Computed values

| formula | space group | functional | formation energy [eV/atom] | experiment |
|---|---|---|---|---|
| USrO4 | Cmmm | r2SCAN meta-GGA | -3.36 | USrO4 (β, Pbcm): formation enthalpy -1988.4 kJ/mol, or -3.4347 eV/atom (298 K, solution calorimetry) |
| SnCuHoCl6 | P3 | r2SCAN meta-GGA | -1.65 | - |
| Hg2AgAsCl2 | I-42d | r2SCAN meta-GGA | -0.45 | - |
| Pd2Mg5Ca3 | P4/mbm | r2SCAN meta-GGA | -0.38 | - |